Simulation summary

formula  space group  system  method  remark  distance from the Mo atom to its nearest neighbour, F (charge -3) [Å]  displacement of the Mo atom from the lattice site (charge -3) [Å]  distance from the Mo atom to its nearest neighbour, F (charge -4) [Å]  displacement of the Mo atom from the lattice site (charge -4) [Å]
calcium difluoride (CaF₂)  Fm3̄m, #225  Mo replacing Ca (Mo_Ca)  DD-RSH-CAM  this charge state isn't settled  2.64  0.46  2.65  0.62